Calculated properties

* (100) Tc2P3 surface [C2/m], film thickness 20.4 Å: r²SCAN near-Fermi-level density of states (DOS, window half-width ≈ 0.2 eV) 0.351 states/eV per atom
* BaZn, (110)-cut slab, t ≈ 11 Å, outermost Ba atoms replaced with Ca: optB88-vdW near-Fermi-level density of states (DOS, window half-width ≈ 0.2 eV) 0.679 states/eV per atom
* (100) HfNb5C4 surface [C2/m], film thickness 19.9 Å: mBEEF near-Fermi-level density of states (DOS, window half-width ≈ 0.2 eV) 0.494 states/eV per atom
* rutile-type IrO2: EV93 near-Fermi-level density of states (DOS, window half-width ≈ 0.2 eV) 0.500 states/eV per atom
* (11-20) ZrCrAlC surface [P-6m2], film thickness 6.1 Å: r²SCAN near-Fermi-level density of states (DOS, window half-width ≈ 0.2 eV) 0.559 states/eV per atom, spin polarization ratio near the Fermi energy 29.47 %, largest single-site spin moment (m_max) 2.372 μB
* FePtCu2 [I-4m2]: HSE06 near-Fermi-level density of states (DOS, window half-width ≈ 0.2 eV) 0.208 states/eV per atom, spin polarization ratio near the Fermi energy -5.16 %, largest single-site spin moment (m_max) 3.486 μB
* (110) Nb5Se4 surface [I4/m], film thickness 20.9 Å: HSE03 near-Fermi-level density of states (DOS, window half-width ≈ 0.2 eV) 0.401 states/eV per atom
* FeB-type TiSi [Pnma]: r²SCAN near-Fermi-level density of states (DOS, window half-width ≈ 0.2 eV) 0.275 states/eV per atom
* CoAl6Ge2 [P-62m]: r²SCAN near-Fermi-level density of states (DOS, window half-width ≈ 0.2 eV) 0.191 states/eV per atom
* (100) ScCoC2 surface [P4/nmm], film thickness 8.3 Å: LDA near-Fermi-level density of states (DOS, window half-width ≈ 0.2 eV) 0.350 states/eV per atom
* CrIrNi, (010) film, about 8 Å thick (on the ordered crystal's own axes), with Mn for the outermost Cr: PBEsol (remark: doubtful) near-Fermi-level density of states (DOS, window half-width ≈ 0.2 eV) 0.969 states/eV per atom, spin polarization ratio near the Fermi energy 10.07 %, largest single-site spin moment (m_max) 2.683 μB
* CoAg2Cu2 [I4/mmm], (001) surface, 9.0 Å film: GAM near-Fermi-level density of states (DOS, window half-width ≈ 0.2 eV) 0.806 states/eV per atom, spin polarization ratio near the Fermi energy -65.36 %, largest single-site spin moment (m_max) 1.890 μB